DFT results

Task: estimate the r2SCAN with spin–orbit coupling result for monoclinic Ca$_{2}$MgMoO$_{6}$ (space group C2/m).
Answer: r2SCAN E$_{g}$ w/ SOC 2.72 eV

Q: What does DFT-r2SCAN give for hexagonal Ti$_{4}$AuSbN$_{2}$ (space group P-6m2)?
A: The ω$_{p}$ is 3.81 eV, the root-mean-square Fermi velocity is 2.78 ×10⁵ m/s, the bulk resistivity × electron mean free path is 10.8 ×10⁻¹⁶ Ω m², the smallest principal plasma frequency is 2.16 eV, the maximum plasma frequency is 4.41 eV and the ρ$_{0λ}$ along the best axis is 8.32 ×10⁻¹⁶ Ω m².

Task: estimate the DFT-r2SCAN result for orthorhombic Hf$_{2}$Ti$_{3}$Zn$_{3}$ (space group Pmmm).
Answer: net magnetization 0.0 Bohr magnetons per atom

Q: What does DFT-r2SCAN give for orthorhombic Cu$_{2}$Ag$_{3}$Au$_{3}$ (space group Immm)?
A: The average interband dielectric loss factor ε″ over the 800–2500 nm band is 19.

Task: estimate the DFT-r2SCAN result for tetragonal Hf$_{3}$Fe$_{2}$Ag (space group P4/mmm) (remark: metallic, and in good metals electrons carry most of the heat).
Answer: B/G ratio 2.34, speed of longitudinal sound waves 4.11 km s⁻¹, sound velocity v$_{T}$ (shear mode) 2.14 km s⁻¹, Debye velocity 2.40 km s⁻¹, Debye temperature θ$_{D}$ 277 K and κ$_{L}$,min 0.70 W/m·K

Q: What does DFT-HSE06 give for monoclinic barium carbonate (BaCO$_{3}$) (space group C2/m)?
A: The calculated bandgap is 6.0 eV.

Task: estimate the DFT-r2SCAN result for trigonal KRu$_{2}$O$_{6}$ (space group P-31m).
Answer: closest Ru–O contact distance 1.92 angstrom and closest K–O contact distance 2.75 angstrom

Task: estimate the DFT-HSE06 result for orthorhombic Ag$_{4}$Bi$_{2}$O$_{5}$ (space group Pnna).
Answer: calculated bandgap 2.8 eV

Q: What does r2SCAN+rVV10 give for AgGaSnS4 (space group I-4)?
A: The calculated minimum direct band gap is 1.92 eV and the calculated energy gap including spin-orbit interaction is 1.90 eV.

Q: What does DFT-r2SCAN give for tetragonal CmZnAsO (space group P4/nmm)?
A: The mean Bader volume per curium atom is 18.5 Å^3, the ⟨V$_{Bader}$⟩(Zn) is 13.8 Å^3, the ⟨V$_{Bader}$⟩(As) is 27.0 Å^3 and the ⟨V$_{Bader}$⟩(O) is 12.3 Å^3.

Task: estimate the r2SCAN+rVV10 result for orthorhombic CsNp$_{2}$S$_{5}$ (space group Immm).
Answer: net magnetization 0.6 Bohr magnetons per atom

Q: What does DFT-r2SCAN give for cubic La$_{6}$Mg$_{23}$C (space group Fm-3m)?
A: The abs. cross section per particle volume (small sphere in water, 400–700 nm) is 16 μm²/μm³ and the abs. cross section per particle volume (small sphere in water, 700–1350 nm) is 3.5 μm²/μm³.

Task: estimate the DFT-r2SCAN result for Sc2IrCuAl4 (space group Amm2).
Answer: Fermi-level DOS including spin-orbit effects 0.38 per eV per atom and cohesive energy with SOC 4.80 eV per atom

Q: What does r2SCAN+rVV10 give for orthorhombic Cs$_{2}$HgSe$_{2}$ (space group Pbam)?
A: The average QTAIM charge of Cs is 0.78 e, the average QTAIM charge of Hg is 0.18 e and the average QTAIM charge of Se is -0.87 e.

Q: What does r2SCAN+rVV10 give for monoclinic ZrSe$_{2}$S (space group P2$_{1}$/m)?
A: The ⟨V$_{Bader}$⟩(Zr) is 12.7 Å^3, the ⟨V$_{Bader}$⟩(Se) is 27.4 Å^3 and the ⟨V$_{Bader}$⟩(S) is 23.5 Å^3.

Task: estimate the DFT-r2SCAN result for monoclinic Sr$_{2}$BiPdO$_{6}$ (space group P2$_{1}$/c).
Answer: shear modulus μ 59.2 GPa, Young's modulus 156 GPa, ν 0.32, ρ 7.10 g/cc, bulk modulus B 140 GPa and universal anisotropy 0.24

Q: What does r2SCAN+U give for triclinic Fe$_{5}$Sb(PO$_{4}$)$_{6}$ (space group P1)?
A: The formation enthalpy is -2.2 eV per atom.

Task: estimate the DFT-r2SCAN result for NaCl-type terbium monosulfide.
Answer: C11 257 GPa, C12 27.8 GPa and C44 24.4 GPa

Task: estimate the DFT-r2SCAN result for tetragonal CuAu$_{6}$Al (space group I4/mmm).
Answer: Fermi-level DOS including spin-orbit effects 0.25 per eV per atom

Q: What does DFT-r2SCAN give for orthorhombic BaMgAg$_{2}$Ga (space group Imm2)?
A: The width of the hyperbolic region is 0.00 eV and the average interband dielectric loss factor ε″ over the 800–2500 nm band is 36.

Q: What does r2SCAN shifted to the HSE06 gap with spin–orbit coupling give for rhombohedral Tl$_{2}$SrTe$_{2}$ (space group R-3m)?
A: The calculated offset of the absorption onset above the band gap is 0.25 eV, the absorption threshold for vertical transitions at α = 10 μm⁻¹ is 2.27 eV, the α$_{dir}$(589 nm) is 6.6 per μm and the ideal solar cell efficiency for a 0.5 μm thick absorber with direct absorption only is 25.4 %.

Task: estimate the DFT-r2SCAN result for monoclinic SrPb$_{2}$GeTe$_{4}$ (space group P2/m).
Answer: r2SCAN gap without SOC 0.85 eV

Q: What does DFT-HSE06 give for orthorhombic PtSnS$_{3}$ (space group Pnma)?
A: The calculated bandgap is 0.3 eV.

Q: What does DFT-r2SCAN give for ZrTiO4 (space group P2/c)?
A: The C44 is 75.8 GPa, the C55 is 83.1 GPa, the C66 is 81.3 GPa, the C15 is 18.9 GPa, the C25 is -33.4 GPa and the C35 is 1.5 GPa.

Task: estimate the DFT-r2SCAN result for orthorhombic LaCu$_{6}$Au$_{6}$ (space group Immm).
Answer: smallest copper–copper separation d$_{min}$ 2.59 angstrom, closest Cu–Au contact distance 2.63 angstrom and closest La–Au contact distance 3.04 angstrom

Q: What does DFT-r2SCAN give for monoclinic barium pentafluoroaluminate (BaAlF$_{5}$) (space group C2/c)?
A: The size of the Al NMR quadrupolar coupling C$_{Q}$ is 9.47 MHz and the frequency of the uppermost Al NQR line is 2.84 MHz.

Task: estimate the DFT-HSE06 result for monoclinic Na$_{2}$LiNpO$_{4}$ (space group P2/m).
Answer: calculated minimum direct band gap 3.37 eV

Q: What does DFT-r2SCAN give for monoclinic Mg$_{3}$Al$_{14}$O$_{24}$ (space group Cm)?
A: The shear modulus μ is 111 GPa, the Young's modulus is 281 GPa, the ν is 0.27, the ρ is 3.61 g/cc, the bulk modulus B is 201 GPa and the universal anisotropy is 0.90.

Task: estimate the r2SCAN+rVV10 result for monoclinic Bi(NO$_{3}$)(SeO$_{3}$) (space group C2/c).
Answer: energy above the convex hull 0.0 meV atom⁻¹, atomisation energy per atom 3.88 eV per atom, ρ 5.45 g/cc and spin-orbit-corrected formation energy per atom -0.803 eV per atom

Task: estimate the r2SCAN+rVV10 result for trigonal CsYGeCl$_{6}$ (space group P312).
Answer: electron effective mass m* 2.20 m_0

Task: estimate the r2SCAN+U result for triclinic K$_{2}$MnSi$_{4}$O$_{10}$ (space group P-1).
Answer: O 2p PDOS per atom integrated over occupied states 5.2 and band center ε_2p − E$_{VBM}$ of occupied O states -4.49 eV

Q: What does DFT-r2SCAN give for tetragonal Zr$_{2}$MoGa (space group P4/mmm)?
A: The formation enthalpy is -0.4 eV per atom.